Computed values

* clean (110) facet of RuAl, ordered monolayer of the alcohol C18H38O (R-OH → RO* + ½ H2, R = octadecyl): optB88-vdW on rev-vdW-DF2 geometries (remark: not checked against measurements; r2SCAN+rVV10's magnetism here may be an artefact; a small difference, which magnifies errors) differential reaction energy per molecule from 3.19 to 3.99 molecules/nm² (negative = favorable) -3.5 eV, differential reaction energy per molecule from 3.99 to 5.32 molecules/nm² (negative = favorable) -3.1 eV